gas-phase reaction PMe2(SMe) → PMe2 + SMe | CCSD(T)//PBE0-D3(BJ) (remark: not checked against measurements) | ΔH_diss(298 K) of the bond: 275.5 kJ/mol
gas-phase reaction SbCl2Br → SbCl2 + Br | ωB97M-V//PBE0-D3(BJ) | ΔH_diss(298 K) of the bond: 261.0 kJ/mol | ΔG_r at 298 K and 1 bar: 223 kJ/mol | ΔG_r at 500 K and 1 bar: 197 kJ/mol | ΔG_r at 700 K and 1 bar: 170 kJ/mol
gas-phase reaction Hf(NMe2)4(PMe3) → Hf(NMe2)4 + PMe3 | ωB97M-V//PBE0-D3(BJ) (remark: not checked against measurements) | ΔH_diss(298 K) of the bond: 49.8 kJ/mol | ΔG_r at 298 K and 1 bar: -5 kJ/mol | ΔG_r at 500 K and 1 bar: -43 kJ/mol | ΔG_r at 700 K and 1 bar: -80 kJ/mol
gas-phase reaction GeH2I2 → GeHI2 + H | r²SCAN-D4//PBE0-D3(BJ) | ΔH_diss(298 K) of the bond: 302.2 kJ/mol
gas-phase reaction BI → B + I | r²SCAN-D4//PBE0-D3(BJ) (remark: not checked against measurements) | ΔH_diss(298 K) of the bond: 333.8 kJ/mol
gas-phase reaction Ti(NMe2)4(thf) → Ti(NMe2)4 + THF, thf: tetrahydrofuran | ωB97M(2)//PBE0-D3(BJ) (remark: not checked against measurements; a ligand is only loosely held) | ΔH_diss(298 K) of the bond: 20.0 kJ/mol
gas-phase reaction Hf(NMe2)3(NEt2) → Hf(NMe2)2(NEt2) + NMe2 | ωB97M(2)//PBE0-D3(BJ) (remark: not checked against measurements) | ΔH_diss(298 K) of the bond: 399.5 kJ/mol
gas-phase reaction ZrCl3(NHEt) → ZrCl3 + NHEt | r²SCAN-D4//PBE0-D3(BJ) (remark: not checked against measurements) | ΔH_diss(298 K) of the bond: 380.4 kJ/mol
gas-phase reaction Sn(tBu)(NMe2)3 → Sn(tBu)(NMe2)2 + NMe2 | ωB97M-V//PBE0-D3(BJ) (remark: not checked against measurements) | ΔH_diss(298 K) of the bond: 244.1 kJ/mol | ΔG_r at 298 K and 1 bar: 184 kJ/mol | ΔG_r at 500 K and 1 bar: 142 kJ/mol | ΔG_r at 700 K and 1 bar: 100 kJ/mol
the gas-phase reaction InMe2Cl → InMeCl + Me | r²SCAN-D4//PBE0-D3(BJ) (remark: not checked against measurements) | ΔH_diss(298 K) of the bond: 234.4 kJ/mol
gas-phase reaction SiH3(NiPr2) → SiH3 + NiPr2 | CCSD(T)//PBE0-D3(BJ) (remark: not checked against measurements) | ΔH_diss(298 K) of the bond: 366.0 kJ/mol
the gas-phase reaction InCl2(OSiH3) → InCl(OSiH3) + Cl | PBE0-D3(BJ) (remark: not checked against measurements) | ΔH_diss(298 K) of the bond: 354.0 kJ/mol | ΔS_rxn at 298 K and 1 bar: 135 J/(mol K)
gas-phase reaction ZnH(nPr) → ZnH + nPr | ωB97M-V//PBE0-D3(BJ) (remark: this method missed its lab check) | ΔH_diss(298 K) of the bond: 285.9 kJ/mol | ΔG_r at 298 K and 1 bar: 239 kJ/mol | ΔG_r at 500 K and 1 bar: 206 kJ/mol | ΔG_r at 700 K and 1 bar: 174 kJ/mol
the gas-phase reaction WCp2H2 → WCpH2 + Cp | r²SCAN-D4//PBE0-D3(BJ) (remark: not checked against measurements; a ground state's spin is unsure) | ΔH_diss(298 K) of the bond: 510.0 kJ/mol
gas-phase reaction Mg(NHMe)2 → Mg(NHMe) + NHMe | ωB97M(2)//PBE0-D3(BJ) (remark: not checked against measurements) | ΔH_diss(298 K) of the bond: 301.4 kJ/mol
gas-phase reaction IrCp(CO)2 → IrCp(CO) + CO | ωB97M(2)//PBE0-D3(BJ) (remark: not checked against measurements; a ground state's spin is unsure) | ΔH_diss(298 K) of the bond: 296.4 kJ/mol
gas-phase reaction Ge(OH)2 → Ge(OH) + OH | CCSD(T)//PBE0-D3(BJ) (remark: not checked against measurements) | ΔH_diss(298 K) of the bond: 444.1 kJ/mol
the gas-phase reaction SiH3(Me-amd) → SiH3 + Me-amd, Me-amd: N,N'-dimethylacetamidinato | PBE0-D3(BJ) (remark: not checked against measurements) | ΔH_diss(298 K) of the bond: 365.5 kJ/mol | ΔS_rxn at 298 K and 1 bar: 169 J/(mol K)
gas-phase reaction SiMe4 → SiMe3 + Me | r²SCAN-D4//PBE0-D3(BJ) | ΔH_diss(298 K) of the bond: 356.8 kJ/mol
gas-phase reaction ZnMe(dmp) → ZnMe + dmp, dmp: 3-dimethylaminopropyl | ωB97M(2)//PBE0-D3(BJ) (remark: not checked against measurements) | ΔH_diss(298 K) of the bond: 337.2 kJ/mol
the gas-phase reaction LaCl3(OMe2) → LaCl3 + Me2O | ωB97M-V//PBE0-D3(BJ) (remark: not checked against measurements) | ΔH_diss(298 K) of the bond: 113.8 kJ/mol | ΔG_r at 298 K and 1 bar: 71 kJ/mol | ΔG_r at 500 K and 1 bar: 39 kJ/mol | ΔG_r at 700 K and 1 bar: 7 kJ/mol
gas-phase reaction SiF3I → SiF2I + F | r²SCAN-D4//PBE0-D3(BJ) | ΔH_diss(298 K) of the bond: 636.2 kJ/mol
gas-phase reaction SnH3(OMe) → SnH3 + OMe | CCSD(T)//PBE0-D3(BJ) (remark: not checked against measurements) | ΔH_diss(298 K) of the bond: 325.9 kJ/mol
gas-phase reaction Zn(iPr)2 → Zn(iPr) + iPr | r²SCAN-D4//PBE0-D3(BJ) (remark: the same calculation in ωB97M-V missed its lab check) | ΔH_diss(298 K) of the bond: 221.0 kJ/mol
gas-phase reaction PdCp(allyl) → Pd(allyl) + Cp | PBE0-D3(BJ) (remark: not checked against measurements) | ΔH_diss(298 K) of the bond: 308.2 kJ/mol | ΔS_rxn at 298 K and 1 bar: 210 J/(mol K)
gas-phase reaction W(CO)5(NH3) → W(CO)5 + NH3 | ωB97M(2)//PBE0-D3(BJ) (remark: this method missed its lab check) | ΔH_diss(298 K) of the bond: 142.5 kJ/mol
gas-phase reaction InCl2(dmae) → InCl2 + dmae, dmae: 2-dimethylaminoethoxo | CCSD(T)//PBE0-D3(BJ) (remark: not checked against measurements) | ΔH_diss(298 K) of the bond: 408.4 kJ/mol
gas-phase reaction ZrCp2Cl2 → ZrCpCl2 + Cp | r²SCAN-D4//PBE0-D3(BJ) (remark: not checked against measurements) | ΔH_diss(298 K) of the bond: 349.2 kJ/mol
the gas-phase reaction TiH4 → TiH3 + H | ωB97M(2)//PBE0-D3(BJ) (remark: not checked against measurements) | ΔH_diss(298 K) of the bond: 223.3 kJ/mol
gas-phase reaction Zr(CF3)Cl3 → ZrCl3 + CF3 | CCSD(T)//PBE0-D3(BJ) (remark: not checked against measurements) | ΔH_diss(298 K) of the bond: 267.7 kJ/mol
gas-phase reaction Ga(OMe) → Ga + OMe | ωB97M(2)//PBE0-D3(BJ) (remark: not checked against measurements) | ΔH_diss(298 K) of the bond: 400.2 kJ/mol
gas-phase reaction Mo(NtBu)2(OH)2 → Mo(NtBu)2(OH) + OH | ωB97M-V//PBE0-D3(BJ) (remark: not checked against measurements) | ΔH_diss(298 K) of the bond: 419.3 kJ/mol | ΔG_r at 298 K and 1 bar: 367 kJ/mol | ΔG_r at 500 K and 1 bar: 332 kJ/mol | ΔG_r at 700 K and 1 bar: 298 kJ/mol